With r2SCAN meta-GGA, we obtain for Zr8S (space group P6_3/mcm) a ⟨ε2^inter⟩ (λ = 800–2500 nm) of 52.3, a volume-normalized absorption cross-section of a small spherical particle in water, averaged over λ = 700–1350 nm of 4.1 μm² per μm³ and a volume-normalized absorption cross-section of a small spherical particle in water, averaged over λ = 400–700 nm of 13.8 μm² per μm³.
Calculations on rock salt protactinium monocarbide with r2SCAN+rVV10 yield a ⟨ε2^inter⟩ (λ = 800–2500 nm) of 7.1, a volume-normalized absorption cross-section of a small spherical particle in water, averaged over λ = 700–1350 nm of 10.1 μm² per μm³ and a volume-normalized absorption cross-section of a small spherical particle in water, averaged over λ = 400–700 nm of 16.1 μm² per μm³.
With r2SCAN meta-GGA, we obtain for In6Ga (space group P2_1/c) a ⟨ε2^inter⟩ (λ = 800–2500 nm) of 101.5, a volume-normalized absorption cross-section of a small spherical particle in water, averaged over λ = 700–1350 nm of 1.3 μm² per μm³ and a volume-normalized absorption cross-section of a small spherical particle in water, averaged over λ = 400–700 nm of 5.1 μm² per μm³.
Calculations on YSiF (space group P4/nmm) with r2SCAN meta-GGA yield a ⟨ε2^inter⟩ (λ = 800–2500 nm) of 20.2, a volume-normalized absorption cross-section of a small spherical particle in water, averaged over λ = 700–1350 nm of 5.1 μm² per μm³ and a volume-normalized absorption cross-section of a small spherical particle in water, averaged over λ = 400–700 nm of 24.2 μm² per μm³.
Calculations on PtGaAl (space group F-43m) with r2SCAN meta-GGA yield a ⟨ε2^inter⟩ (λ = 800–2500 nm) of 20.8, a volume-normalized absorption cross-section of a small spherical particle in water, averaged over λ = 700–1350 nm of 1.5 μm² per μm³ and a volume-normalized absorption cross-section of a small spherical particle in water, averaged over λ = 400–700 nm of 40.3 μm² per μm³.
With r2SCAN meta-GGA, we obtain for ScCu3Al2 (space group P6_3/mmc) a ⟨ε2^inter⟩ (λ = 800–2500 nm) of 37.3, a volume-normalized absorption cross-section of a small spherical particle in water, averaged over λ = 700–1350 nm of 4.8 μm² per μm³ and a volume-normalized absorption cross-section of a small spherical particle in water, averaged over λ = 400–700 nm of 15.8 μm² per μm³.
Calculations on Ta2Zn3Al14Si (space group R-3m) with r2SCAN meta-GGA yield a ⟨ε2^inter⟩ (λ = 800–2500 nm) of 87.2, a volume-normalized absorption cross-section of a small spherical particle in water, averaged over λ = 700–1350 nm of 2.5 μm² per μm³ and a volume-normalized absorption cross-section of a small spherical particle in water, averaged over λ = 400–700 nm of 8.1 μm² per μm³.
With r2SCAN meta-GGA, we obtain for B2 ruthenium aluminide (space group Pm-3m) a ⟨ε2^inter⟩ (λ = 800–2500 nm) of 2.4, a volume-normalized absorption cross-section of a small spherical particle in water, averaged over λ = 700–1350 nm of 1.9 μm² per μm³ and a volume-normalized absorption cross-section of a small spherical particle in water, averaged over λ = 400–700 nm of 28.2 μm² per μm³.
Calculations on ScIr3B (space group Pm-3m) with r2SCAN meta-GGA yield a ⟨ε2^inter⟩ (λ = 800–2500 nm) of 16.4, a volume-normalized absorption cross-section of a small spherical particle in water, averaged over λ = 700–1350 nm of 4.6 μm² per μm³ and a volume-normalized absorption cross-section of a small spherical particle in water, averaged over λ = 400–700 nm of 7.5 μm² per μm³.
Calculations on rock-salt LaTe (space group Fm-3m) with r2SCAN meta-GGA yield a ⟨ε2^inter⟩ (λ = 800–2500 nm) of 2.7, a volume-normalized absorption cross-section of a small spherical particle in water, averaged over λ = 700–1350 nm of 22.7 μm² per μm³ and a volume-normalized absorption cross-section of a small spherical particle in water, averaged over λ = 400–700 nm of 20.2 μm² per μm³.
Calculations on Sc2Ta2C3N (space group R-3m) with r2SCAN meta-GGA yield a ⟨ε2^inter⟩ (λ = 800–2500 nm) of 21.7, a volume-normalized absorption cross-section of a small spherical particle in water, averaged over λ = 700–1350 nm of 12.0 μm² per μm³ and a volume-normalized absorption cross-section of a small spherical particle in water, averaged over λ = 400–700 nm of 11.6 μm² per μm³.
With r2SCAN meta-GGA, we obtain for divanadium hydride (space group P4_2/mnm) a ⟨ε2^inter⟩ (λ = 800–2500 nm) of 33.4, a volume-normalized absorption cross-section of a small spherical particle in water, averaged over λ = 700–1350 nm of 4.4 μm² per μm³ and a volume-normalized absorption cross-section of a small spherical particle in water, averaged over λ = 400–700 nm of 9.9 μm² per μm³.
With r2SCAN meta-GGA, we obtain for Heusler Ru2TiAl (space group Fm-3m) a ⟨ε2^inter⟩ (λ = 800–2500 nm) of 12.5, a volume-normalized absorption cross-section of a small spherical particle in water, averaged over λ = 700–1350 nm of 7.3 μm² per μm³ and a volume-normalized absorption cross-section of a small spherical particle in water, averaged over λ = 400–700 nm of 6.6 μm² per μm³.
Calculations on TiRuIr6 (space group Fm-3m) with r2SCAN meta-GGA yield a ⟨ε2^inter⟩ (λ = 800–2500 nm) of 61.0, a volume-normalized absorption cross-section of a small spherical particle in water, averaged over λ = 700–1350 nm of 2.9 μm² per μm³ and a volume-normalized absorption cross-section of a small spherical particle in water, averaged over λ = 400–700 nm of 7.4 μm² per μm³.
Calculations on ScTi2N3 (space group P-3m1) with r2SCAN meta-GGA yield a ⟨ε2^inter⟩ (λ = 800–2500 nm) of 22.8, a volume-normalized absorption cross-section of a small spherical particle in water, averaged over λ = 700–1350 nm of 4.9 μm² per μm³ and a volume-normalized absorption cross-section of a small spherical particle in water, averaged over λ = 400–700 nm of 34.7 μm² per μm³.
Calculations on MgRhIn2 (space group Fm-3m) with r2SCAN meta-GGA yield a ⟨ε2^inter⟩ (λ = 800–2500 nm) of 17.4, a volume-normalized absorption cross-section of a small spherical particle in water, averaged over λ = 700–1350 nm of 7.3 μm² per μm³ and a volume-normalized absorption cross-section of a small spherical particle in water, averaged over λ = 400–700 nm of 18.4 μm² per μm³.
With r2SCAN meta-GGA, we obtain for Na3Ba2N (space group P-3m1) a ⟨ε2^inter⟩ (λ = 800–2500 nm) of 14.9, a volume-normalized absorption cross-section of a small spherical particle in water, averaged over λ = 700–1350 nm of 19.7 μm² per μm³ and a volume-normalized absorption cross-section of a small spherical particle in water, averaged over λ = 400–700 nm of 48.8 μm² per μm³.
With r2SCAN meta-GGA, we obtain for Ca4MgNi (space group F-43m) a ⟨ε2^inter⟩ (λ = 800–2500 nm) of 31.5, a volume-normalized absorption cross-section of a small spherical particle in water, averaged over λ = 700–1350 nm of 5.8 μm² per μm³ and a volume-normalized absorption cross-section of a small spherical particle in water, averaged over λ = 400–700 nm of 42.3 μm² per μm³.
With r2SCAN meta-GGA, we obtain for MgSb2O (space group Pmna) a ⟨ε2^inter⟩ (λ = 800–2500 nm) of 55.0, a volume-normalized absorption cross-section of a small spherical particle in water, averaged over λ = 700–1350 nm of 1.7 μm² per μm³ and a volume-normalized absorption cross-section of a small spherical particle in water, averaged over λ = 400–700 nm of 8.1 μm² per μm³.